Simulation summary

B3LYP-D4/C-PCM predicts that the third intermediate in the aqueous cleavage of the Si-N bond of Si(NH2)2-NH in the ring Si(NH2)2NH(SiH2NH)2 (a cluster model of silicon nitride) by HF2⁻ (3 further explicit waters, etchant at 1 mol/L, associative path; at this point: adduct) has a Si-N distance (bond to the leaving group) of 2.056 Å, a Si-F distance (new bond) of 1.726 Å and an angle between the new bond and the bond to the leaving group of 176 degrees.